Computed values

zincblende Si<sub>0.5</sub>Ge<sub>0.5</sub>, at 4.5 GPa by PBE0-1/3 -> calculated band gap 2.1 eV [measured: Si0.5Ge0.5 (alloy, amorphous): optical gap 1.43 eV (film, hydrogenated a-Si,Ge:H, about 50 at.% Ge, magnetron sputtered, Tauc plot)]
LaRuRh2B (P4/mmm), on the lattice of ScRuRh2B by HSE12+SOC -> calculated band gap 0.0 eV
Ti<sub>3</sub>VCN<sub>3</sub> (Pmm2) by TM -> calculated band gap 0.0 eV
W<sub>2</sub>NiAl<sub>3</sub> (R-3m), on the lattice of Ta2NiAl3 by GGA-PBEsol -> calculated band gap 0.0 eV
NaZrO<sub>3</sub> (C2/m) by HSE -> calculated band gap 4.9 eV
thortveitite-type Sc<sub>2</sub>Si<sub>2</sub>O<sub>7</sub> by HSE -> calculated band gap 6.4 eV
c-BN, +1.5% shear strain between [110] and [001] by rSCAN -> calculated band gap 5.0 eV [measured: unstrained BN (cubic, F-43m): band gap 6.36 eV]
Ni8LiCu3 (P-3m1) by HSE -> calculated band gap 0.0 eV